DFT results

r²SCAN gives Sc4AlN5 in Immm a harmonic average of the effective mass of holes over crystal directions of 0.383 m0.